Crystal, Space group, Theory, Remark, Net moment [μB/atom], measured
Ni₃In₂Se₂ shandite, -, r2SCAN+rVV10, -, 0.00, -
tetragonal Pt₅InGe, "P4/mmm, #123", r2SCAN, -, 0.00, -
monoclinic tritin tetroxide, "P2₁/c, #14", r2SCAN, -, 0.00, -
Fe8N, I4/mmm, PBE, -, 2.13, saturation moment per atom = 2.09 μB (α'')
orthorhombic potassium tetrachlorogallate, "Pnna, #52", r2SCAN, -, 0.00, -
rhombohedral SrSiH₆, "R3̄, #148", r2SCAN+rVV10, -, 0.00, -
triclinic Ge₄HBr₃·2H₂O, "P1, #1", r2SCAN+rVV10, -, 0.00, -
hexagonal CsCdSb(SO₄)₃, "P6₃, #173", PBEsol, -, 0.00, -
monoclinic KI₂O₅F, "Pc, #7", r2SCAN+rVV10, -, 0.00, -
monoclinic P₂Se₂S, "C2, #5", r2SCAN+rVV10, -, 0.00, -
ThCr2Si2-type YIr₂Si₂, -, r2SCAN+rVV10, -, 0.00, -
cubic NaSrGaH₆, "F4̄3m, #216", r2SCAN+rVV10, -, 0.00, -
tetragonal PrPd₂Hg₄Tl₃, "I4̄m2, #119", PBEsol, 4f moments left out, 0.00, -
Hg3AsF6, Immm, rev-vdW-DF2, -, 0.00, -
NaCl-type scandium bismuthide, -, r2SCAN, -, 0.00, -
orthorhombic Ce₂IrN₃, "Immm, #71", r2SCAN, the magnetic order is undecided, 0.14, -
SrCaPd2N2, Pmmm, r2SCAN+rVV10, -, 0.00, -
monoclinic CsNaPdP₂, "C2/m, #12", r2SCAN+rVV10, -, 0.00, -
cubic Ti₂MoIr, "Fm3̄m, #225", r2SCAN, -, 0.00, -
orthorhombic SnGeS₂, "Pmn2₁, #31", optB86b-vdW, -, 0.00, -
B4SeS3, R-3m, r2SCAN+rVV10, -, 0.00, -
tetragonal NaLiBaZn, "P4mm, #99", r2SCAN, -, 0.00, -
tetragonal KZn(SO₄)Cl, "P4/n, #85", PBEsol, -, 0.00, -
tetragonal OsO₂Cl, "P4/mmm, #123", PBEsol, -, 0.00, -
Ba3(BO3)2, R-3c, r2SCAN+rVV10, -, 0.00, -
rhombohedral Ca₂Rh₃P, "R3̄m, #166", r2SCAN, -, 0.00, -
Ni4Be3Zn, P4/mmm, r2SCAN, -, 0.00, -
tetragonal InSn₂Br₅, "I4/mcm, #140", r2SCAN, -, 0.00, -
tetragonal BaZnGaSn₂, "I4̄m2, #119", r2SCAN, -, 0.00, -
Na3MgPd2Cd4, P4/mbm, r2SCAN, -, 0.00, -
orthorhombic europium carbodiimide, "Pnma, #62", r2SCAN, -, 1.75, -
La2O3, P63/mmc, r2SCAN, -, 0.00, -